Within PBE0-D3(BJ), the gas-phase reaction CH3NH2 → CH2NH + H2 (remark: the same calculation in ωB97M-V missed its lab check on main-group barriers) is found to have an enthalpy barrier at 298 K for one step of 418.6 kJ/mol and a ΔS‡ at 298 K and 1 bar for one step of 1 J/(mol K).

the gas-phase dissociation RuCl2(CO)4⁺ → RuCl2(CO)3 + CO⁺ was studied in ωB97M-V//ωB97X-D3(BJ) (remark: not checked against measurements), where its ΔE_diss(0 K) equals 6.26 eV.

An O atom (bonded to 3 Si at 1.76 to 1.84 Å; 2.8 Å from the defect's centre; 2.9 Å into the amorphous SiO2 from the interface at the Ga face (0001) of GaN) at an O vacancy (charge +2; 4.4 Å into the amorphous SiO2 from the interface at the Ga face (0001) of GaN) in a stack of SiO2 on the polar faces of GaN was studied in HSE06 ΔSCF (remark: atoms' shifts narrowly missed their lab check; one small model of the interface; includes a wider rearrangement of the stack; atoms move off their sites; the defect has rebonded away from its first site), where its ΔBE (O 1s, same atom, with defect minus without) equals 2.34 eV.

Within r²SCAN+rVV10, single Ir atom on suspended single-layer GaS with one V_S in the top face (TS for passing through the sheet) (remark: the highest hop lies on one face, not in the crossing) is found to have a z (mid-plane of the sheet = 0) of -3.63 angstrom, an Ir Bader charge of 0.07 e, a Hirshfeld moment on Ir of 0.78 μ_B, a N↑ − N↓ of 1 μ_B, a nearest-neighbour Ir–S distance of 2.32 angstrom and a structural deformation energy of the sheet of 0.27 eV.

the oxidative attack of aqueous H2O2, accompanied by the H3O⁺ ion, on the In–As bond of the In(OH)2(H2O)-AsH2 cluster representing InAs (extra explicit H2O: 3, etchant: 1 M and preassociated, oxidation: multistep) was studied in PBE0-D3(BJ)/SMD//B3LYP-D4 (remark: this method missed its lab check; includes the metal's uptake of water; the metal may hold too few waters), where its reactant-complex free energy at 25 °C, referenced to the free reactants equals -65.4 kJ/mol, its Gibbs energy of the first transition state relative to the separated reactants (As-O forms, O-O breaks and 2 H transfers, 25 °C) equals 35.1 kJ/mol, its Gibbs energy of the first intermediate relative to the separated reactants (with the bond whole and no new group other than water on the metal after the oxidant has split, 25 °C) equals -304.0 kJ/mol, its free energy at 25 °C of the second activated complex (2 hydrogen transfers) relative to the sum of the individual reactant free energies equals -299.5 kJ/mol, its Gibbs energy of the second intermediate relative to the separated reactants (with the bond whole and no new group other than water on the metal after the oxidant has split, 25 °C) equals -315.8 kJ/mol and its ΔG(TS3, In–O formation) vs. separated reactants at 25 °C equals -299.8 kJ/mol.

Within LAK on r²SCAN geometries, an O atom (bonded to 1 In and 2 Zn at 1.89 to 2.07 Å) in amorphous InZnO_x (In/Zn = 1/1) (quenched sample no. 2, free of defects) (remark: such values missed their lab check; a learned potential made the glass) is found to have a nuclear quadrupole coupling constant C_Q of ¹⁷O of 4.32 MHz.

Within transition-state theory on rev-vdW-DF2//r²SCAN+rVV10, the reaction H2 → H* + H* on bare NiAl(110) (0.92 nm² cell, gas at 10 Pa) (remark: r2SCAN+rVV10 missed its lab check on barriers) is found to have an Arrhenius activation energy Ea with the adsorbed state as initial state, T = 250 °C of 0.06 eV, a log10 of the surface reaction rate constant relative to the adsorbed state, k in s⁻¹, T = 250 °C of 12.3, a log10(k_−1/s⁻¹) for the reverse step at 250 °C of 6.2 and a log10 of the fraction of impinging molecules that react at 250 °C of -3.7.

heavily doped Si (Fd-3m) with Ge substituting for 1.85% of the host atoms (9.2×10²⁰ cm⁻³) (neutral dopants in a periodic supercell, undoped r2SCAN lattice parameters, without SOC) was studied in r²SCAN (remark: not checked against measurements), where its ratio of doped to pristine conduction band velocity where EF would lie with one electron per dopant, corrected for the array's zone folding equals 1, its spectral weight retained by the unfolded CB at the energy that one electron per dopant would fill it to equals 100 %, its proportion of conduction-band wavefunction weight on Ge sites at EF assuming one electron per dopant equals 2.0 % and its conduction-band character from the original atom on the dopant site before substitution, at the one-electron-per-dopant Fermi level equals 1.9 %.

H_O (one H on an O site) in amorphous In-Ga-Zn oxide with In:Ga:Zn = 1:4:1 (average over sites) was studied in DD-PBE0 (remark: a learned potential made the glass; not checked against measurements), where its reaction energy (eV/H) for vacancy filling from gaseous H2, empty q = 0, filled q = +1, Fermi level pinned at the CBM, negative = favorable equals 0.29 eV and its reaction energy (eV/H) for vacancy filling from gaseous H2, empty q = +2, filled q = +1, Fermi level pinned at the CBM, negative = favorable equals -1.34 eV.

A Zn atom (bonded to 4 O; 2.60 Å from the defect) at interstitial H (charge -1; as a hydroxyl; nearest metals Zn at 2.5 Å, Zn at 2.5 Å, Zn at 2.6 Å, Zn at 2.6 Å and In at 2.7 Å) in amorphous InZnO_x (In/Zn = 1/2) was studied in r²SCAN (remark: not checked against measurements; a learned potential made the glass; it may ionize in a larger cell; metals trap two of the electrons, and in HSE06 such forms are almost never as stable as charge +1; without the cell's charged background, about 0.2 eV higher per unit of positive charge; with the core hole its sign may differ), where its initial-state chemical shift of the Zn 1s binding energy from its mean in the defect-free film equals -0.15 eV and its change in the atom's initial-state Zn 1s binding energy on introducing the defect equals -0.17 eV.

aminated monoclinic HfO2(001), with 3.8 bridging NH2 and 3.8 bridging OH per nm², after replacing 2.8 NH2 per nm² by F (surface unit cell of 1.05 nm²) was studied in r²SCAN+rVV10 (remark: from a provisional projection; the starting surface has a lower form), where its average Hf-O back-bond ICOHP before surface modification (bonds that stay intact, surface Hf that receives 1 added F) equals -4.73 eV and its avg. ICOHP (Hf–O back bonds, intact), after modification, surface Hf bound to 1 added F equals -4.80 eV.

Within transition-state theory on optB88-vdW//r²SCAN+rVV10, the reaction Ru(tmm)(CO)3 → Ru(tmm)(CO)2* + CO* (Ru(tmm)(CO)3 = tricarbonyl(trimethylenemethane)ruthenium) on bare Co(0001) (0.84 nm² cell, gas at 10 Pa) (remark: r2SCAN+rVV10 missed its lab check on sticking probabilities; the adsorbed molecule has a nearly broken bond) is found to have a log10 of the surface reaction rate constant relative to the adsorbed state, k in s⁻¹, T = 250 °C of 10.7.

Within GGA-PBEsol, diffusion of the Cu self-interstitial along the coincidence interface of Al-terminated θ-CuAl2(001) with O-terminated α-quartz SiO2(0001) (3:5 coincidence cell, rotation angle 15°, SiO2 strained by 3.5% and -0.4%) (remark: the same calculation in r2SCAN missed its lab check; an idealized interface) is found to have an E_segr vs the same defect in bulk CuAl2 (<0 = bound) of -0.95 eV.

the gas-phase reaction ReCp(CO)2(py) → ReCp(CO)(py) + CO (py: pyridine) was studied in r²SCAN-D4//PBE0-D3(BJ) (remark: not checked against measurements; a ground state's spin is unsure), where its enthalpy of bond dissociation at 298 K equals 299.6 kJ/mol.

Within optB88-vdW//r²SCAN+rVV10, the reaction MoCl5 → MoCl4* + Cl* at a full inhibitor layer of (dimethylamino)trimethylsilane (bound by SiMe3(NMe2) → SiC5H14N* + ½ H2; 2.0 per nm²) on W (110), bare (1.48 nm² surface unit cell) (remark: not checked against measurements; from a constrained structure, not a true saddle; the inhibitors move aside, over an unknown barrier) is found to have a saddle-point energy relative to the isolated reactants of -5.12 eV, an activation barrier from the adsorbed state of 0.26 eV and an ETS(inhibited) − ETS(uninhibited), each at its best site of 0.88 eV.

The etch step (*O)SiCl3 + HCl(g) + H2O(g) → *OH + H2O(g) + SiCl4(g) (HCl breaking the last Si-O back bond, with H2O as the proton's relay; once the site has reacted with 2 HCl) on noncrystalline SiO2 surface with 4.1 OH per 100 Å² (Si site with initial bond lengths Si-O 1.61 Å and Si-Cl 2.01, 2.03, 2.04 Å, breaking the 1.61 Å bond, 1.45 nm² cell) was studied in r²SCAN+rVV10 (remark: one patch of a glass that a learned potential made; one site of one small amorphous model; the surface is metastable, as it has a lower form), where its Δμ per cell along the outward normal (final minus initial surface, any gaseous product removed) equals 0.06 e Å.